Zn substituting for Ge in WGeSi (I4mm) (1 in 9) was studied in PBEsol, where its a-axis length equals 3.244 Å, its c-axis length equals 8.043 Å, its avg. dopant–NN distance (10 neighbors) equals 2.662 Å and its lattice volume change on a per-atom basis equals -0.126 %.
Ru3RhCo2Al6 (Cmmm) was studied in PBEsol, where its a-axis length equals 5.846 Å, its unit-cell edge length b equals 17.54 Å, its c-axis length equals 2.964 Å, its D_calc equals 7.496 g/cm^3, its mean nearest-neighbour distance equals 2.524 Å and its Ru–neighbour distance averaged over the 8 closest atoms equals 2.544 Å.
Experimentally, VB2 (P6/mmm) has a = 3, c = 3.1 Å (hexagonal). Within PBE, hexagonal vanadium diboride is found to have an a-axis length of 2.999 Å and a c-axis length of 3.037 Å.
Cd incorporated on the Al sublattice (Cd(Al)) (3-fold site) in Ga2AlN2P (P3m1, no. 156) (1 in every 6 substituted) was studied in PBEsol, where its a-axis length equals 3.361 Å, its c-axis length equals 17.00 Å, its avg. dopant–NN distance (3 neighbors) equals 2.298 Å and its lattice volume change on a per-atom basis equals 1.393 %.
Within r2SCAN, Pb substituting for Al in SrLaAlO4 (I4mm) (1 in 5) is found to have an a-axis length of 3.859 Å, a c-axis length of 12.69 Å, an avg. dopant–NN distance (6 neighbors) of 2.222 Å and a lattice volume change on a per-atom basis of 6.530 %.
Ta2WS6 (Cm) was studied in PBE+D3(BJ), where its a-axis length equals 5.641 Å, its unit-cell edge length b equals 9.772 Å, its c-axis length equals 6.216 Å, its D_calc equals 7.507 g/cm^3, its mean nearest-neighbour distance equals 2.428 Å and its angle β between the conventional lattice vectors a and c equals 107.6 degrees.
Within PBE, As substituting for S (site 3 of 4) in CdZn3S4 (P3m1) (1 in 16) is found to have an a-axis length of 3.915 Å, a c-axis length of 13.09 Å, an avg. dopant–NN distance (4 neighbors) of 2.532 Å and a lattice volume change on a per-atom basis of 0.650 %.
Ga2SeS (P-6m2) was studied in r2SCAN+D3(BJ), where its a-axis length equals 3.665 Å and its c-axis length equals 15.79 Å.